ErPaN₂Se in I4mm, #107
functional: r2SCAN shifted to the HSE06 gap
remark: 4f levels left out
calculated absorption edge offset above E_g: 0.11 eV
direct absorption onset at α = 10 μm⁻¹: 2.96 eV
direct optical absorption coefficient α at λ = 589 nm: 0.00 per μm
ideal PCE at 0.5 μm absorber thickness (direct transitions only): 8.8 %

IrSe2 in Pnma
functional: r2SCAN shifted to the HSE06 gap
calculated absorption edge offset above E_g: 0.42 eV
direct absorption onset at α = 10 μm⁻¹: 1.68 eV
direct optical absorption coefficient α at λ = 589 nm: 33 per μm
ideal PCE at 0.5 μm absorber thickness (direct transitions only): 16.5 %

TmAgS₂ in I4₁md, #109
functional: r2SCAN shifted to the HSE06 gap
remark: 4f levels left out
calculated absorption edge offset above E_g: 1.40 eV
direct absorption onset at α = 10 μm⁻¹: 3.67 eV
direct optical absorption coefficient α at λ = 589 nm: 0.00 per μm
ideal PCE at 0.5 μm absorber thickness (direct transitions only): 1.2 %

MnGe6Se8 in R-3
functional: r2SCAN+rVV10 shifted to the HSE06 gap
calculated absorption edge offset above E_g: 0.16 eV
direct absorption onset at α = 10 μm⁻¹: 0.67 eV
direct optical absorption coefficient α at λ = 589 nm: 27 per μm
ideal PCE at 0.5 μm absorber thickness (direct transitions only): 0.2 %

Li3TbHo2Se6 in C2/m
functional: r2SCAN shifted to the HSE06 gap
remark: 4f levels left out
calculated absorption edge offset above E_g: 1.16 eV
direct absorption onset at α = 10 μm⁻¹: 3.57 eV
direct optical absorption coefficient α at λ = 589 nm: 0.00 per μm
ideal PCE at 0.5 μm absorber thickness (direct transitions only): 0.8 %

SrTeSe3 in Pnma
functional: r2SCAN+rVV10 shifted to the HSE06 gap
calculated absorption edge offset above E_g: 0.27 eV
direct absorption onset at α = 10 μm⁻¹: 1.21 eV
direct optical absorption coefficient α at λ = 589 nm: 70 per μm
ideal PCE at 0.5 μm absorber thickness (direct transitions only): 6.4 %

TlCuScBr₆ in C2, #5
functional: r2SCAN+rVV10 shifted to the HSE06 gap
calculated absorption edge offset above E_g: 0.02 eV
direct absorption onset at α = 10 μm⁻¹: 1.48 eV
direct optical absorption coefficient α at λ = 589 nm: 5.2 per μm
ideal PCE at 0.5 μm absorber thickness (direct transitions only): 32.5 %

Cd₂PAt in I4̄2d, #122
functional: r2SCAN shifted to the HSE06 gap with spin–orbit coupling
calculated absorption edge offset above E_g: 0.12 eV
direct absorption onset at α = 10 μm⁻¹: 2.56 eV
direct optical absorption coefficient α at λ = 589 nm: 6.0 per μm
ideal PCE at 0.5 μm absorber thickness (direct transitions only): 29.3 %

Ba4BiTe2Cl in I4/mmm
functional: r2SCAN shifted to the HSE06 gap with spin–orbit coupling
calculated absorption edge offset above E_g: 0.16 eV
direct absorption onset at α = 10 μm⁻¹: 2.06 eV
direct optical absorption coefficient α at λ = 589 nm: 11 per μm
ideal PCE at 0.5 μm absorber thickness (direct transitions only): 16.6 %

Cs₂OsOCl₅ in I4mm, #107
functional: r2SCAN+rVV10 shifted to the HSE06 gap
calculated absorption edge offset above E_g: 1.03 eV
direct absorption onset at α = 10 μm⁻¹: 3.00 eV
direct optical absorption coefficient α at λ = 589 nm: 0.55 per μm
ideal PCE at 0.5 μm absorber thickness (direct transitions only): 5.3 %

K₂HgTiS₄ in I4̄, #82
functional: r2SCAN+rVV10 shifted to the HSE06 gap
calculated absorption edge offset above E_g: 0.05 eV
direct absorption onset at α = 10 μm⁻¹: 2.57 eV
direct optical absorption coefficient α at λ = 589 nm: 3.0 per μm
ideal PCE at 0.5 μm absorber thickness (direct transitions only): 20.4 %

CeBr₈ in C2/c, #15
functional: r2SCAN+rVV10 shifted to the HSE06 gap
calculated absorption edge offset above E_g: 0.36 eV
direct absorption onset at α = 10 μm⁻¹: 2.70 eV
direct optical absorption coefficient α at λ = 589 nm: 2.4 per μm
ideal PCE at 0.5 μm absorber thickness (direct transitions only): 22.5 %

Sr₃GeS₄ in Pmmm, #47
functional: r2SCAN+rVV10 shifted to the HSE06 gap
calculated absorption edge offset above E_g: 0.10 eV
direct absorption onset at α = 10 μm⁻¹: 2.37 eV
direct optical absorption coefficient α at λ = 589 nm: 0.00 per μm
ideal PCE at 0.5 μm absorber thickness (direct transitions only): 14.7 %

CsW₃Cl₉ in P3̄, #147
functional: r2SCAN+U+rVV10 shifted to the HSE06 gap
calculated absorption edge offset above E_g: 0.15 eV
direct absorption onset at α = 10 μm⁻¹: 2.26 eV
direct optical absorption coefficient α at λ = 589 nm: 5.4 per μm
ideal PCE at 0.5 μm absorber thickness (direct transitions only): 27.4 %

Rb₃CeV₂O₈ in P3̄m1, #164
functional: r2SCAN+U shifted to the HSE06 gap
calculated absorption edge offset above E_g: 2.97 eV
direct absorption onset at α = 10 μm⁻¹: 5.92 eV
direct optical absorption coefficient α at λ = 589 nm: 0.00 per μm
ideal PCE at 0.5 μm absorber thickness (direct transitions only): 0.9 %

TlMo₂O₂Cl₇ in Pmmn, #59
functional: r2SCAN+U+rVV10 shifted to the HSE06 gap
calculated absorption edge offset above E_g: 0.33 eV
direct absorption onset at α = 10 μm⁻¹: 3.63 eV
direct optical absorption coefficient α at λ = 589 nm: 0.00 per μm
ideal PCE at 0.5 μm absorber thickness (direct transitions only): 6.4 %